Computed values

Si(100)-(2×1), with one H on each dimer atom, etch step F2(g) → F (on a further Si and a further Si) + F (on its neighbour Si), with the surface's Si-Si parted (the first reaction of F2 near the Si-Si back bond of (*Si)2(*SiH)SiF), 1.18 nm² cell; rev-vdW-DF2//r2SCAN+rVV10 (remark: not checked against measurements); ΔE_rxn (separated reactants → product): -5.44 eV
zinc-blende SiGe in F-43m, Cu on Si's site, an ordered alloy, charge 0, spin 1/2, about Cs symmetry, nucleus: Si with 4 Ge at 2.40 Å, 6.07 Å from the atom with the most spin; DFT-HSE06 (remark: not the lowest state that a search found; not HSE06's ground state; probably depends on the cell's size; a mean over unlike nuclei or directions; sensitive to the k-mesh; the isotropic part lacks core polarization); smallest-magnitude principal value of the ²⁹Si hyperfine tensor: -3.33 MHz; middle principal silicon-29 HFC value by magnitude: -3.62 MHz; ²⁹Si principal hyperfine coupling constant of largest magnitude: -9.87 MHz